1. amorphous SiO2 with 4.1 OH per nm², carrying the product of O-H* + MoOF4 → O-MoOF3* + HF, reaction MoOF3* + H2 → MoHOF2* + HF, 1.45 nm² cell, gas at 10 Pa: transition-state theory on r²SCAN+rVV10 (remark: not checked against measurements; one patch of a glass that a learned potential made; the slab has a lower form) Arrhenius activation energy for reaction from the adsorbed state (250 °C) 1.69 eV, log10 of the prefactor of the reaction from the adsorbed state in s⁻¹ at 250 °C 9.6, common logarithm of the forward reaction rate coefficient (per second, from the adsorbed state) at 250 °C -6.6, log10 of the rate constant of the reverse reaction in s⁻¹ at 250 °C 9.7, base-10 logarithm of the reactive sticking coefficient, 250 °C -18.9
2. amorphous Al₂O₃ surface bearing 7.2 OH groups per nm², reaction O-H* + BuCCH → O-(BuCCH·H)* (BuCCH = 1-hexyne), surface cell area 1.11 nm², p = 10 Pa: transition-state theory on r²SCAN+rVV10 (remark: this method missed its lab check on sticking probabilities; includes a surface proton's move; one patch of a glass that a learned potential made; other bonds change too; the slab has a lower form) Arrhenius activation energy for reaction from the adsorbed state (250 °C) 1.31 eV, log10 of the prefactor of the reaction from the adsorbed state in s⁻¹ at 250 °C 10.9, common logarithm of the forward reaction rate coefficient (per second, from the adsorbed state) at 250 °C -1.8, log10 of the rate constant of the reverse reaction in s⁻¹ at 250 °C 0.8, log10 of the forward turnover frequency in s⁻¹ at 250 °C, neglecting the reverse reaction -7.3